First-principles data

Formula, Space group, Case, Theory, Result
Hg₁₆Cd₁₅MoO₁₆Se₁₆, P1, -, r2SCAN, "max. atomic moment 0.84 μB; magnetization 0.00 T; magnitude of the spin polarisation P at the Fermi energy 0.00 %; lowest energy among non-FM spin configurations, referenced to FM -4 meV per magnetic atom"
SmBiS3, Pnma, -, "the study of doping limits (r2SCAN+rVV10, against HSE06's band edges)", E_CBM − E_pin for n-type doping 0.42 eV; p-type dopability limit above the valence band edge 0.28 eV; larger of the doping-limit offsets E_C − E_lim(n) and E_lim(p) − E_V 0.42 eV
BaPtSb, P-6m2, "(0001) surface, slab: large", "BEEF-vdW, on RPBE's structures", CO adsorption energy (BEEF-vdW) -0.74 eV
beta-dimagnesium diphosphate, C2/m, (110) surface, r2SCAN, ionization potential 7.7 eV